Simulation summary

- the aqueous oxidation of the Si-H bond of Si(SiH3)(NH2)(OH)-H (a cluster model of silicon with nitrogen) by H2O2, 3 further explicit waters, etchant at 1 mol/L, multistep oxidation: ωB97M-V/SMD//B3LYP-D4 (remark: this method missed its lab check) electronic energy of the reactant complex relative to the separated reactants -32.6 kJ/mol, electronic energy of the first transition state relative to the separated reactants (Si-O forms and H transfer) 3.3 kJ/mol, electronic energy of the first intermediate relative to the separated reactants (adduct) -12.1 kJ/mol, electronic energy of the second transition state relative to the separated reactants (3 H transfers) 5.2 kJ/mol, electronic energy of the second intermediate relative to the separated reactants (adduct) -80.4 kJ/mol, electronic energy of the product complex relative to the separated reactants -497.2 kJ/mol